First-principles data

Within PBE0-D3(BJ), gaseous NbF5(CO) is found to have a shortest centre–ligand Nb–F bond length of 1.826 Å, a longest Nb-F bond length, centre to ligand of 1.862 Å, a Nb-C bond length (central atom to ligand) of 2.541 Å, an intrinsic atomic orbital partial charge on the central niobium of 2.12 e and a Bader partial charge on the Nb centre of 3.12 e.
gaseous NbF5(NH3) was studied in PBE0-D3(BJ), where its shortest centre–ligand Nb–F bond length equals 1.842 Å, its longest Nb-F bond length, centre to ligand equals 1.871 Å, its Nb-N bond length (central atom to ligand) equals 2.326 Å, its intrinsic atomic orbital partial charge on the central niobium equals 2.16 e and its Bader partial charge on the Nb centre equals 3.13 e.